Simulation summary

Compound & Symmetry & System & Theory & Result \\
\hline
AsP5 & Cm & Se dopant on a P site, site 2a at 0.26 0 0.14 & r2SCAN+rVV10 with HSE06 band edges & (+/0) thermodynamic transition level above the valence band edge 0.19 eV; (+/0) thermodynamic transition level below the conduction band edge 0.58 eV; (0/−) thermodynamic transition level above the valence band edge 0.50 eV; (0/−) thermodynamic transition level below the conduction band edge 0.27 eV \\
HgCd2O3 & R-3m & (10-14) slab, outermost layer O, subsurface Cd, from the bulk band edges & r2SCAN & electron affinity 4.96 eV \\
BaBiSbO6 & P-31c & N dopant on an O site, in equilibrium with the phases into which the crystal would decompose & r2SCAN with HSE06 band edges & formation energy in the +3 charge state with the Fermi level at the valence band maximum 2.32 eV; formation energy in the +2 charge state with the Fermi level at the valence band maximum 2.97 eV; formation energy in the +1 charge state with the Fermi level at the valence band maximum 4.47 eV; formation energy in the 0 charge state with the Fermi level at the valence band maximum 6.61 eV; formation energy in the -1 charge state with the Fermi level at the valence band maximum 9.02 eV \\
La9Al3O2 & P-3m1 & (10-11) slab, outermost layer La3Al3, subsurface La6O2 and, on the other side, outermost layer La6O2, subsurface La3Al3 & r2SCAN & surface energy γ̄ (mean of top and bottom surfaces) 0.81 J/m2; average tensile surface stress (τ_11 + τ_22)/2 1.1 N/m \\